Calculated properties

crystal, symmetry, system, theory, calculated energy gap [eV], experiment
BaCaPBr, "R3m, No. 160", at the lattice parameters of BaCaPCl, ωB97X, 6.53, -
ordered Hf0.5Ti0.5O2, "I41/amd, No. 141", at the lattice parameters of HfSiO4, HSE06 hybrid DFT, 5.79, "Hf0.5Ti0.5O2 (orthorhombic, Pbcn): optical gap 3.42 eV (film, as deposited, indirect allowed transition, XPS Hf:Ti 0.48:0.52, optical absorption)"
Zr6InGa2N3, "C2/m, No. 12", at the lattice parameters of Zr6AlGa2N3, HSEsol, 0.00, -
cubic CaZrO3, Pm-3m, -, HSE06 hybrid DFT, 4.91, -
MgZn2WN4, "I-42m, No. 121", -, DFT (PBEsol), 2.25, -
KP3, "I4/mcm, No. 140", at the lattice parameters of RbP3, M06-SX, 2.05, -
Ga3In2As4Sb, "Cm, No. 8", -, r2SCAN+D3(BJ), 0.31, -
LaAl2Si2, P-3m1, on the lattice of MgAl2Si2, sX-LDA, 0.00, -